r²SCAN gives a (100)-oriented tetragonal Mn5Ga2Al surface (I4/mmm) a work function of 4.5 eV.
r²SCAN gives a (10-14)-oriented rhombohedral Zr2CO surface (R-3m) a work function of 2.1 eV.
r²SCAN predicts that the (201) surface of HfZr2P (P42/n) has a work function of 3.5 eV.
r²SCAN gives the (110) surface of BaNi2P4 (I4/mmm) (no spin) a work function of 2.8 eV.
r2SCAN+D4 predicts that the (0001) surface of Ta3MoS6 (P6322) has a work function of 3.9 eV.
r2SCAN+rVV10 gives a (111)-oriented orthorhombic La2Rh4Pb3 surface (Cmce) a work function of 3.2 eV.
r²SCAN gives the (013) surface of FeIr2 (Immm) a work function of 5.3 eV.
Measurements on VSi2 (P6222) find a work function of 3.2 eV (298 K). r²SCAN gives a (001)-oriented tetragonal VSi2 surface (I4/mmm) a work function of 4.1 eV.
r2SCAN+D4 gives a (0001)-oriented trigonal BiAuTe3Cl surface (P-3m1) a work function of 6.0 eV.
r²SCAN gives a (0001)-oriented hexagonal Tb2Ir3Si surface (P63/mmc) a work function of 2.7 eV.
r²SCAN gives a (201)-oriented orthorhombic Hf3NbC4 surface (Cmmm) a work function of 3.6 eV.
r²SCAN gives the (331) surface of PaCo2Al (Fm-3m) a work function of 3.7 eV.
When TaB2 (P6/mmm) is measured, the work function is 4.06 eV (extrapolated to 0 K from linear high-temperature dependence). r²SCAN gives a (11-22)-oriented AlB2-type TaB2 surface a work function of 4.3 eV.
r²SCAN gives the (101) surface of LuCo2P2 (I4/mmm) a work function of 4.9 eV.
r²SCAN gives a (013)-oriented orthorhombic MoPt2 surface (Immm) a work function of 5.1 eV.
r²SCAN gives a (110)-oriented tetragonal ReAlGe surface (I4mm) a work function of 4.4 eV.
r²SCAN gives a (111)-oriented cubic ZrTaRu2 surface (Fm-3m) a work function of 3.1 eV.
r²SCAN gives a (211)-oriented B2 MgAu surface a work function of 4.0 eV.
r2SCAN+rVV10 gives a (0001)-oriented rhombohedral InSb2Te4 surface (R-3m) a work function of 4.7 eV.
r²SCAN gives a (0001)-oriented trigonal ScZrHg2B3 surface (P-3m1) a work function of 4.4 eV.
r²SCAN gives a (001)-oriented tetragonal ZrZn3Al4 surface (P4/mmm) a work function of 4.2 eV.
In the lab, Mo2N (phase not stated) shows a work function of 5.33 eV. r²SCAN gives a (001)-oriented beta-Mo2N surface a work function of 3.7 eV.
r²SCAN gives a (210)-oriented tetragonal Zr3Si surface (P42/n) a work function of 3.6 eV.
r²SCAN gives a (210)-oriented cubic Co2HfGe surface (Fm-3m) a work function of 3.9 eV.
r²SCAN gives a (0001)-oriented trigonal CuTe surface (P-3m1) a work function of 5.8 eV.
r²SCAN predicts that a (110)-oriented tetragonal Nb2Re surface (I4/mmm) has a work function of 4.4 eV.
r²SCAN predicts that a (0001)-oriented rhombohedral Sn5Te6 surface (R-3m) has a work function of 5.1 eV.
RPBE gives a (0001)-oriented hexagonal Pt3B surface (P6322) a work function of 5.4 eV.
r²SCAN predicts that a (170)-oriented orthorhombic CoZnB surface (Cmcm) has a work function of 4.5 eV.
r²SCAN gives a (10-11)-oriented hexagonal ZrGe2 surface (P6222) a work function of 4.4 eV.
r2SCAN+rVV10 gives a (0001)-oriented trigonal Sc9Sn2N8 surface (P-3m1) a work function of 5.0 eV.
r2SCAN+rVV10 gives a (110)-oriented tetragonal YAu2 surface (I4/mmm) a work function of 3.8 eV.